Formula	Symmetry	Case	Theory	Remark	Result
bare Cu(100)	-	Si atom (in Cl2HSi; bonded to H and 2 Cl, and to 4 Cu of the surface) of reacted SiHCl3 (split into Cl2HSi (on Cu) and Cl (on Cu)), coverage 0.99 per nm²	r2SCAN+rVV10	other products may be lower	Si–H bond length 1.60 Å; length of the shortest silicon–chlorine bond 2.07 Å; longest Si–Cl bond length 2.17 Å; distance from Si to the nearest surface Cu atom 2.38 Å; largest Si(adsorbate)–Cu(surface) bond distance 2.68 Å; z coordinate relative to the highest non-hydrogen atom of the slab without adsorbate 1.8 Å
rupture of the silicon–silicon bond in a SiH(SiH$_{3}$)(OH)-SiH$_{3}$ cluster representing silicon by HF together with H$_{3}$O⁺ in aqueous medium	-	3 extra explicit H2O, [preassociated etchant] = 1 M, associative mechanism	PBE0-D3(BJ)/SMD//B3LYP-D4	this method missed its lab check; the change with temperature is unreliable	log10 of the per-bond transition state theory rate in s⁻¹ at 80 °C with 1 M preformed etchant complex -5.1
monoclinic HfO$_{2}$	P2$_{1}$/c	Ca–Ti complex (Ca$_{\mathrm{Hf}}$–Ti$_{\mathrm{Hf}}$), charge -2, atom: O with 1 Ti at 1.78 Å, 1 Hf at 2.13 Å and 1 Ca at 2.28 Å, 1.8 Å from the defect	HSE06 ΔSCF on r2SCAN geometries	such values missed their lab check	ΔE$_{B}$(O 1s) relative to the same site in the perfect lattice -0.51 eV; O 1s BE shift referenced to the mean over O sites in the pristine host -0.77 eV
zinc blende BN	-	N vacancy (V$_{\mathrm{N}}$), total magnetization (μB): 0 for q = +3, 1 for q = +2	DD-r2SCAN	such values missed their lab check	PL FWHM (0 K, electron capture, initial charge +3) 0.71 eV
the product complex of the gas-phase silylation WOF4 + Si2Cl6 → WO(SiCl3)F3 + SiCl3F	-	singlet	ωB97X-D3(BJ)	-	tungsten–fluorine distance for the bond that the reaction cleaves 2.56 Å; Mayer bond order for the tungsten–fluorine bond that undergoes cleavage in the reaction 0.09; interatomic distance for the Si–Si bond that undergoes cleavage 4.30 Å; Mayer BO for the Si-Si bond that undergoes cleavage 0.00; d(W–Si) for the bond formed by the reaction 2.60 Å; W–Si Mayer BO (bond made in the reaction) 0.85
monoclinic ZrO$_{2}$	-	Cl–F complex (Cl$_{\mathrm{O}}$–F$_{\mathrm{i}}$), charge +1, spin 1/2, on the O site with 3 Zr at a mean 2.09 Å, about C1 symmetry, nucleus: O with 3 Zr at 2.05 to 2.16 Å, 4.6 Å from the atom with the most spin	HSE	this charge is never the stable one	p contribution to the site's PAW-sphere spin magnetisation 0.031 electrons
neutral hydrolysis of the Ge–H bond of SiGe in aqueous media (cluster model: Ge(GeH$_{3}$)(SiH$_{3}$)$_{2}$–H)	-	pure water, 3 explicit water molecules added, direct reaction, no adduct formed	ωB97M-V/C-PCM//B3LYP-D4	this method missed its lab check; ωB97M-V's barriers for Ge and SiGe are far above those from measured etch rates	ΔG‡(25 °C, largest rise from reactants or any earlier minimum) 218.5 kJ/mol; log10 of the per-bond transition state theory rate in s⁻¹ at 25 °C in pure H2O -25.5
gas-phase reactant complex of WOF$_{4}$ + HN(CH$_{3}$)$_{2}$ -> WO(N(CH$_{3}$)$_{2}$)F$_{3}$ + HF (protolysis)	-	singlet state	PW6B95-D3(BJ)//ωB97X-D3(BJ)	not checked against measurements	H − H(separated reactants) at 298 K -117.7 kJ/mol
Ti$_{2}$AlC (titanium aluminum carbide)	P6$_{3}$/mmc	bound N–vacancy pair, with the vacancy on the C site,, N coordinated by 6 Ti	RPBE on rescaled r2SCAN geometries	not checked against measurements	interstitial N–vacancy binding energy without zero-point correction (positive = attractive) 3.71 eV; energy released when the vacancy captures an interstitial N atom (positive if exothermic, with r²SCAN zero-point correction) 3.71 eV
monoclinic (P21/c) Hf0.5Zr0.5O2 with Eu on 12.5% of the cation sites and compensating vacancies on 3.12% of the O sites	-	stress-free, one quasi-random Hf14Zr14Eu4O62 cell	r2SCAN+rVV10	-	average Bader charge of Eu 2.21 e; average Bader charge of Hf 2.71 e; average Bader charge of Zr 2.68 e; average Bader charge of O -1.36 e
dissociation of adsorbed Al(CH$_{3}$)$_{2}$Cl into adsorbed Al(CH$_{3}$)Cl and CH$_{3}$ on the (101) surface of θ-CuAl$_{2}$, Al/Cu-terminated	-	-	RPBE//rev-vdW-DF2	-	reaction barrier measured from the adsorbed reactant 0.49 eV; E$_{a}$,app (from the gas-phase reactant) 0.02 eV
periclase (MgO)	-	Os at the Mg position (Os$_{\mathrm{Mg}}$), total magnetization (μB): 2 for q = +2, 1 for q = +1	HSE	the carrier changes its orbital on the way; such barriers missed their lab check, and real ones can be far lower	Marcus activation energy for electron capture by the defect in charge state +2 1.76 eV; nonradiative hole capture barrier in the Marcus approximation, charge state +1 before capture 0.38 eV
reaction 1/3 AlH3(N(CH3)3)(g) + 1/2 [RhCl(CO)2]2(g) → Rh(s) + 1/3 AlCl3(g) + 1/3 N(CH3)3(g) + 2 CO(g) + 1/2 H2(g)	-	-	ωB97M(2) with measured sublimation enthalpies	the same calculation in ωB97M-V missed its lab check	heat of reaction at 298 K (ΔH) 0.17 eV
the reactant complex of the gas-phase protolysis Ga(C2H5)2(NH2) + NH3 → Ga(C2H5)(NH2)2 + C2H6	-	singlet	PW6B95-D3(BJ)//ωB97X-D3(BJ)	not checked against measurements	H − H(separated reactants) at 298 K -52.3 kJ/mol
bare NiAl(110)	-	ordered monolayer of the alkyne C6H10 (R-C≡CH → RCC* + ½ H2, R = butyl), 3.46 molecules per nm², 2 per cell	r2SCAN+rVV10 on rev-vdW-DF2 geometries	this kind of calculation missed its lab check; such changes were mostly too negative	coating-induced work function change -1.53 eV
bare Cu2O(111)	-	C atom (in C3H9Si; bonded to 3 H and Si; one of 2 alike) of reacted SiMe3Cl (split into C3H9Si (on Cu and O) and Cl (on Cu)), coverage 0.81 per nm²	PBEsol ΔSCF on r2SCAN+rVV10 geometries	its lab check passed, but had no case like this; another termination may be more stable; the surface is metastable, as it has a lower form; includes a rearrangement of the slab; other products may be lower	C 1s binding energy (referenced to the vacuum level of the adsorbate-free surface, calibrated to one measured line) 289.19 eV
a-SiO$_{2}$ capped with 2.1 trimethylsiloxy and 2.1 OH groups per nm²	-	surface O atom (bonded to H and Si, and to Hf of the adsorbate; donating an H bond to O; 3.8 Å below the adsorbate-free surface's top heavy atom) beside reacted Hf(OMe)4 (turned into C4H13HfO4 (with H from the slab, on O)), surface concentration Γ = 0.69 nm⁻²	r2SCAN ΔSCF on r2SCAN+rVV10 geometries	its lab check passed, but had no case like this; one small patch, and a learned potential made the glass; the surface is metastable, as it has a lower form; other products may be lower	O 1s binding energy (referenced to the vacuum level of the adsorbate-free surface, calibrated to one measured line) 538.42 eV; oxygen 1s core-electron binding energy shift (ΔCEBE) from the same level in the substrate 0.84 eV; ΔBE_initial(O 1s) vs. substrate peak 0.69 eV; O 1s XPS shift due to final-state effects, measured from the substrate's own peak 0.15 eV
bixbyite In2O3	Ia-3	Ti on In's site next to interstitial O, charge -1, on the In site with 6 O at 2.13 to 2.23 Å, atom: In with 7 O at 2.14 to 2.32 Å, 2.2 Å from the defect	HSE06 ΔSCF on r2SCAN geometries	such values missed their lab check, which had only other elements	ΔE$_{B}$(In 3d) relative to the same site in the perfect lattice -0.52 eV; In 3d BE shift referenced to the mean over In sites in the pristine host -0.50 eV
gaseous GeMe2F	-	name: fluorodimethylgermanium	binary-encounter-Bethe (BEB) theory on G0W0 levels//ωB97X-D3(BJ)	not checked against measurements	total EI cross section (10 eV) 0.187 Å²; total EI cross section (12 eV) 0.500 Å²; total EI cross section (15 eV) 1.26 Å²; total EI cross section (20 eV) 3.68 Å²; total EI cross section (30 eV) 7.18 Å²; total EI cross section (50 eV) 10.1 Å²
wurtzite GaN	-	Fe–vacancy complex (Fe$_{\mathrm{Ga}}$–V$_{\mathrm{Ga}}$), lowest formation energy configuration for each q	HSE	the spin is unsure; not checked against measurements	(+/0) donor level above the valence band 0.72 eV; pressure derivative of the (+1/0) level position above the valence-band maximum -21 meV/GPa; pressure coefficient of E$_{C}$ − ε(+1/0) 59 meV/GPa
amorphous ternary oxide containing indium and zinc in a mole ratio of 1 to 1	-	O atom (bonded to 2 In and 2 Zn at 2.00 to 2.45 Å), defect-free, melt-quenched sample 7	r²SCAN	such values missed their lab check; a learned potential made the glass	¹⁷O quadrupolar coupling constant C_Q 5.25 MHz; quadrupolar asymmetry parameter η$_{Q}$ 0.24
C on Si's site near the interface of nitrided SiO2 on 4H-SiC(11-20)	-	3.7 Å into the 4H-SiC from interface 1, at a site bonded to 4 C	HSE	one site in one model; this method missed its lab check	A$_{iso}$(C$\bar{1}$3) at the site of maximum spin density, q = +1 67.5 MHz
Mo3Al	Pm-3n	Ta migration by the vacancy mechanism, on Mo's site, paired with a vacancy of Mo	r²SCAN	-	tantalum Bader net charge in the minimum-energy state 0.52 e; m_Ta, lowest-energy state 0 μ_B; relaxation volume Ω$_{rel}$ of the lowest-energy state -1.9 Å³; minimum Ta-Mo distance in the ground state 2.60 Å; minimum Ta-Al distance in the ground state 2.73 Å
α-Al2O3	R-3c	Zn on Al's site next to interstitial H, charge +1, spin 1/2, about C1 symmetry, nucleus: Al with 6 O at 1.82 to 1.98 Å, 1.89 Å from the atom with the most spin	DD-PBE0 on HSE06 geometries	the isotropic part lacks core polarization	a$_{iso}$(²⁷Al) -24.9 MHz; ²⁷Al dipolar hyperfine coupling b (A$_{∥}$ = a$_{iso}$ + 2b) 1.08 MHz